First-principles data

Task: estimate the rev-vdW-DF2 result for single antimony adatom on suspended monolayer TaS2 (1H polytype) without defects (remark: not checked against measurements).
Answer: activation energy for penetration of the sheet from the site where it lands 4.98 eV

Task: estimate the HSE06 result for a Zn monovacancy in GaInO4Zn (space group P2/m) (Ga/Zn row ordering, q = -1, S = 1/2, near-Cs symmetry) (remark: this charge is never the stable one).
Answer: total spin-up minus spin-down population of the Ga atoms 0.00 electrons, total spin-up minus spin-down population of the In atoms -0.02 electrons, total spin-up minus spin-down population of the O atoms 1.02 electrons and total spin-up minus spin-down population of the Zn atoms 0.00 electrons

Task: estimate the transition-state theory on HSE06-D3(BJ)//r²SCAN+rVV10 result for the reaction Si-H* + Si(nPr)Cl3 → Si-Si(nPr)Cl2* + HCl (ligand exchange on a hydrogen-ended surface) on Si(100)-(2×1):H, one H per surface dimer atom (1.18 nm² surface cell) (remark: not checked against measurements; another reaction may be faster).
Answer: log10 of the surface reaction rate constant in s⁻¹, starting from the adsorbed state, at 300 °C -3.1 and log10 of the surface reaction rate constant in s⁻¹, starting from the adsorbed state, at 400 °C -0.8

Q: What does r²SCAN+rVV10 give for a neutral Sn atom on Si's site in Si(001)-(2×1):H at −3.0% in-plane strain (2.22 nm² supercell)?
A: The Hirshfeld charge of the Sn atom (in the top atomic layer) is 0.17 e, the Hirshfeld charge of the Sn atom (in the second atomic layer) is 0.09 e, the Hirshfeld charge of the Sn atom (in the third atomic layer (between the dimer rows)) is 0.10 e, the Hirshfeld charge of the Sn atom (in the third atomic layer (under a dimer row)) is 0.09 e, the Hirshfeld charge of the Sn atom (in the fourth atomic layer (between the dimer rows)) is 0.09 e and the Hirshfeld charge of the Sn atom (in the fourth atomic layer (under a dimer row)) is 0.08 e.

Q: What does rev-vdW-DF2//r²SCAN+rVV10 give for the reaction 1/2 N2(g) → N(surface) on N-covered Mo(100) at a coverage of 15.2 N atoms/nm², starting from the clean surface (0.79 nm² surface cell) (remark: r2SCAN+rVV10 missed its lab check; a rebuilt layer, which a real surface needn't reach; r2SCAN+rVV10's magnetism here may be an artefact)?
A: The mean energy of reaction for building up this coverage from zero is -1.51 eV and the avg. reaction energy, initial coverage 10.1 nm⁻², final coverage as stated is -0.43 eV.

Task: estimate the r²SCAN+rVV10 with HSE06 band edges result for Al in an interstitial position in 2H-MoSe2 (space group P6_3/mmc) (remark: a lower state may be missing).
Answer: trap level Et − Ev (+/2+) 0.40 eV and trap depth Ec − Et (+/2+) 0.99 eV

Q: What does HSE06 give for N_O in amorphous In-Ga-Zn-O (In:Ga:Zn = 4:1:1) (O site coordinated by one Ga (2.00 Å), one Zn (2.07 Å) and two In (2.27, 2.30 Å) in the pristine host, Fermi level at CBM, relative to ½N2 and ½O2) (remark: a learned potential made the glass; not checked against measurements, and a related check on crystals missed; a single hole may be bound too weakly; one site in one model; includes a lasting rearrangement of the glass)?
A: The defect formation energy E^f[X^q] for q = 0 is 5.00 eV.

Task: estimate the r2SCAN result for non-crystalline NbN (equal spin-up and spin-down densities imposed) (remark: not checked against measurements; a learned potential made the glass; rough, from one cell).
Answer: bulk modulus 240 GPa

Q: What does r2SCAN give for an O atom (of a hydroxyl; neighbours Ga at 1.92 Å (which has 4 O), Ga at 2.22 Å (5 O), In at 2.47 Å (4 O); H at 0.969 Å; 0.97 Å from the defect) at interstitial H (charge -1; as a hydroxyl; nearest metals Ga at 2.4 Å, Ga at 2.5 Å, In at 2.7 Å, Ga at 2.8 Å and In at 3.0 Å) in amorphous oxide of In and Ga in the atomic ratio 3:1 (remark: not checked against measurements; a learned potential made the glass; it may ionize in a larger cell; metals trap two of the electrons, and in HSE06 such forms are almost never as stable as charge +1; includes a lasting rearrangement of the glass; without the cell's charged background, about 0.2 eV higher per unit of positive charge; with the core hole its sign may differ)?
A: The initial-state contribution to the O 1s binding energy shift from the average over O atoms in the defect-free film is 1.37 eV and the O 1s binding energy shift without final-state effects, relative to the same atom in the absence of the defect is 1.32 eV.

Task: estimate the HSE06 result for Bi incorporated on the Hf sublattice in monoclinic HfO2 (global-minimum configuration found for each charge state) (remark: not checked against measurements).
Answer: lowest principal value of the force dipole tensor at defect charge q = -1, Fermi level at the top of the valence band (positive when it dilates the crystal) 12.7 eV, elastic dipole tensor, middle principal component, q = -1, EF at VBM, positive if the defect expands the lattice 15.9 eV and P_max(q = -1, EF = E_VBM), largest eigenvalue of the elastic dipole tensor (positive = expansion) 19.9 eV

Q: What does LAK + defect scattering theory give for off-center O on W's site in W5Si3 (space group I4/mcm) (the 4b W site) (remark: not checked against measurements; spin-orbit coupling would change it)?
A: The direction-averaged residual resistivity per atomic percent in the dilute limit is 58.9 μΩ cm per at.%.

Q: What does PBEsol + Boltzmann transport give for CsCl-type RhAl(110) with 8.0 H atoms/nm², randomly deposited and annealed (ensemble average over 2 supercells, each 100 Å² in surface area) (remark: the same calculation in r2SCAN missed its lab check on pure metals; a wider cell would probably scatter more)?
A: The diffuse scattering fraction 1 - p (0 for specular scattering) is 0.400, the one surface's contribution to (ρ − ρ0)d in a thick film, averaged over all current directions is 11.09 μΩ cm nm, the dρ/d(1/t) per surface in the thick-film limit, J ∥ [001] is 13.73 μΩ cm nm and the dρ/d(1/t) per surface in the thick-film limit, J ∥ [1-10] is 8.43 μΩ cm nm.

Q: What does PBE0-D3(BJ)/SMD//B3LYP-D4 with no outer waters give for the aqueous conversion of [WO(O2)2(H2O)2] (distorted pentagonal bipyramidal, singlet, ligand bound by 4 O) to [WO(HO2)(O2)(OH)(H2O)2] (pentagonal bipyramidal, singlet, ligand bound by 3 O, protonated at O) (balanced by liquid water; ligand, in any protonation state: peroxide) (remark: not checked against measurements)?
A: The standard Gibbs energy change at 25 °C is 25.5 kJ mol⁻¹.

Q: What does transition-state theory on r²SCAN on r²SCAN+rVV10 geometries give for one H2 molecule in Si44O66 model of amorphous SiOₓ with x = 1.5 (remark: not checked against measurements; the glass is a bond-switching model; uncertain by an order of magnitude or more; a real film may be far more permeable)?
A: The dilute-gas permeability at 25 °C (log10 of the value in mol/(m s Pa), median of 5 cells) is -20.9, the dilute-gas permeability at 200 °C (log10 of the value in mol/(m s Pa), median of 5 cells) is -17.9, the dilute-gas permeability at 400 °C (log10 of the value in mol/(m s Pa), median of 5 cells) is -16.4 and the dilute-gas permeability at 900 °C (log10 of the value in mol/(m s Pa), median of 5 cells) is -14.7.

Q: What does PBE0-D3(BJ)//ωB97X-D3(BJ) give for the GeFI + I⁻ channel of DEA to gaseous GeFI2 (remark: not checked against measurements)?
A: The thermochemical reaction threshold ΔE(0 K) is -1.96 eV.

Task: estimate the r2SCAN result for Ni incorporated on the In sublattice in bixbyite In2O3 (global-minimum configuration found for each charge state) (remark: not checked against measurements).
Answer: trap level Et − Ev (-/0) 1.30 eV, pressure coefficient of the energy separation from the VBM up to the (0/-1) level 26 meV/GPa and linear pressure coefficient of E_CBM − ε(0/-1) 8 meV/GPa

Q: What does optB86b-vdW on r²SCAN geometries give for a Co substitutional in Nb (space group Im-3m) (remark: not checked against measurements)?
A: The solution energy of Co relative to bulk Co is -0.07 eV.

Q: What does r²SCAN+rVV10//rev-vdW-DF2 give for the reaction RuCp(CO)* → Ru(CO)* + (Cp)* on Ru(10-11) (remark: the same calculation in rev-vdW-DF2 missed its lab check; DFT didn't follow the whole path)?
A: The Ea from the adsorbed reactant is 1.20 eV.

Q: What does transition-state theory on ωB97M-V//r²SCAN+rVV10 give for the reaction O-H* + Ru(EtCp)2 → O-Ru(EtCp)* + EtCpH (Ru(EtCp)2 = bis(ethylcyclopentadienyl)ruthenium) at a full inhibitor layer of bis(dimethylamino)dimethylsilane (bound by SiMe2(NMe2)2 + H* → SiC4H12N* + C2H7N; 3.1 per nm²), less one molecule per cell, on amorphous Ta2O5 with 4.7 OH per 100 Å² of surface (lateral cell area 1.27 nm², under 10 Pa of gas) (remark: not checked against measurements; no saddle was found; one patch of a glass that a learned potential made; the products lie above the transition state; the slab has a lower form; with estimated vibrations)?
A: The lg(r_net / s⁻¹) per site, competing pathways excluded, T = 150 °C is -18.8, the lg(r_net / s⁻¹) per site, competing pathways excluded, T = 250 °C is -14.3 and the lg(r_net / s⁻¹) per site, competing pathways excluded, T = 350 °C is -11.3.

Task: estimate the transition-state theory on ωB97M(2)//PBE0-D3(BJ) result for the gas-phase reaction Hf(MeCp)(OiPr)3 → Hf(MeCp)(OH)(OiPr)2 + propene (remark: not checked against measurements).
Answer: log10 k∞ (s⁻¹) at 200 °C -15.3, log10 k∞ (s⁻¹) at 300 °C -10.2 and log10 k∞ (s⁻¹) at 400 °C -6.6

Q: What does HSE06 give for F incorporated on the O sublattice in cubic O3Y2 (charge 0, spin 1/2, about C1 symmetry, nucleus: Y with 6 O at 2.28 to 2.34 Å, 3.71 Å from the atom with the most spin) (remark: hardly checked against measurements for such a metal; this charge is never the stable one; the orbital term is left out, and may be large; the isotropic part lacks core polarization)?
A: The isotropic hyperfine constant a of yttrium-89 is -26.2 MHz and the anisotropic ⁸⁹Y hyperfine parameter b (A∥ = a + 2b) is -1.40 MHz.

Task: estimate the HSE06 (relaxed in HSE06) result for an interstitial O2 molecule in amorphous In-Ga oxide (In:Ga = 1:1) (at a site beside a void where it rests at charge 0 as a triplet O2 molecule, with O bonded to no metal, and O bonded to In at 2.44 Å) (remark: a learned potential made the glass; not checked against measurements, and a related check on crystals missed; one site in one model).
Answer: effective two-electron correlation energy (U_eff) 0.59 eV

Q: What does HSE06+D3(BJ)//r²SCAN+rVV10 give for an adsorbed aluminum cluster of 4 atoms on clean GaN(10-10) (no reaction with the surface) (remark: the same calculation in r2SCAN+rVV10 missed its lab check; the program warned about an electronic state)?
A: The energy of the heaped or upright form less the flat-lying form is 1.97 eV.

Q: What does HISS give for the O interstitial near the interfaces of a HfO2/SiO2/Si(110) gate stack (0.7 Å into the amorphous SiO2 from interface 3, the second interface of SiO2 with HfO2, bonded to 1 Hf + 1 O at charge 0, bonded to 3 Hf at charge -2) (remark: one site in one model; shallow levels aren't counted; the defect moves or rebonds away from this site; its depth differs with its charge)?
A: The stable charge state throughout the Si band gap is -2 e.

Task: estimate the PBEsol ΔSCF on r²SCAN+rVV10 geometries result for a C atom (in C5H9O2; bonded to 2 O and C) of reacted tBuCOOH (split into C5H9O2 (on Zr) and H (on O)) on OH-terminated m-ZrO2(-111) (4.5 bridging OH nm⁻²) (coverage 0.75 × 10¹⁴ cm⁻²) (remark: its lab check passed, but had no case like this; other products may be lower; less sure, as electrons probably drifted into a level that the hole pulls down).
Answer: C 1s XPS binding energy referred to the vacuum level of the surface before adsorption and calibrated to a single measured peak 292.95 eV

Q: What does r2SCAN give for Co incorporated on the La sublattice in hexagonal La2O3 (space group P-3m1) (global-minimum configuration found for each charge state) (remark: not checked against measurements)?
A: The trap level Et − Ev (-/0) is 1.77 eV, the pressure coefficient of the energy separation from the VBM up to the (0/-1) level is 2 meV/GPa and the linear pressure coefficient of E_CBM − ε(0/-1) is 0 meV/GPa.

Q: What does rev-vdW-DF2 give for a bilayer of α-In2Se3 (fourfold side up) on α-In2Se3 (fourfold side down) midway between AbBcA BaCcB and AbBcA CbAaC stacking (at +4% biaxial strain, sites lettered from the bottom, anions in capitals) (remark: not checked against measurements; rough, as the gap is nearly or fully closed; sensitive to the choice of valence shells)?
A: The relative energy ΔE (reference: AbBcA BaCcB stacking) is 31.05 meV per unit cell and the perpendicular distance between facing atomic planes of neighbouring layers is 2.949 Å.

Q: What does ωB97M-V//PBE0-D3(BJ) give for the gas-phase reaction V(OtBu)4 + NH3 → V(NH2)(OtBu)3 + tBuOH (remark: not checked against measurements; the barrier from the reactants' complex may be much higher)?
A: The ΔH‡ (298 K), one step, relative to separated reactants is 82.7 kJ mol⁻¹, the one-step Gibbs activation energy at 298 K and 1 bar with respect to the free reactants is 130 kJ mol⁻¹, the one-step Gibbs activation energy at 500 K and 1 bar with respect to the free reactants is 162 kJ mol⁻¹ and the one-step Gibbs activation energy at 700 K and 1 bar with respect to the free reactants is 192 kJ mol⁻¹.

Task: estimate the r2SCAN result for an O atom (bonded to 3 In and 1 Zn; 3.69 Å from the defect) at an O vacancy (charge +2; the missing O was bonded to 2 In and 2 Zn; nearest metals In at 2.2 Å, In at 2.3 Å, Zn at 2.4 Å, Zn at 2.8 Å and Zn at 3.0 Å) in amorphous 3:1:1 indium-gallium-zinc oxide (remark: not checked against measurements; a learned potential made the glass; without the cell's charged background, about 0.2 eV higher per unit of positive charge; with the core hole its sign may differ).
Answer: initial-state contribution to the O 1s binding energy shift from the average over O atoms in the defect-free film -0.16 eV and O 1s binding energy shift without final-state effects, relative to the same atom in the absence of the defect 0.17 eV

Q: What does r2SCAN give for a Ga atom (bonded to 5 O; 3.82 Å from the defect) at an O vacancy (charge +2; the missing O was bonded to 3 Ga; nearest metals Ga at 2.4 Å, Ga at 2.5 Å, Ga at 2.6 Å, Ga at 3.5 Å and Ga at 3.5 Å) in amorphous Ga2O3 (remark: not checked against measurements; a learned potential made the glass; includes a lasting rearrangement of the glass; without the cell's charged background, about 0.2 eV higher per unit of positive charge; with the core hole its sign may differ)?
A: The initial-state contribution to the Ga 1s binding energy shift from the average over Ga atoms in the defect-free film is -0.01 eV and the Ga 1s binding energy shift without final-state effects, relative to the same atom in the absence of the defect is 0.27 eV.

Q: What does LAK on r²SCAN geometries give for an In atom (bonded to 5 O; 3.26 Å from the defect) at interstitial H (charge -1; as H on metal; nearest metals In at 1.7 Å, Zn at 1.9 Å, Ga at 2.3 Å, Ga at 2.9 Å and In at 3.3 Å) in amorphous 1:3:2 indium-gallium-zinc oxide (remark: such values missed their lab check, which had only other elements; a learned potential made the glass; usually not the lowest form at this charge)?
A: The ¹¹⁵In NMR quadrupolar coupling parameter C_Q is 151 MHz.

Q: What does r²SCAN-D4//ωB97X-D3(BJ) give for the gas-phase protolysis Ir(acac)(CO)2 + N2H4 → Ir(NH2NH)(CO)2 + Hacac (Hacac: acetylacetone (enol), acac: acetylacetonate) (remark: the same calculation in ωB97M-V missed its lab check on activation energies)?
A: The enthalpy of the singlet transition state relative to the separated reactants at 298 K is 74.1 kJ mol⁻¹.